Calculated properties

HSE06 gives Rb3K2AuSb2 [R-3m] a V/N of 39.4 Å3/atom.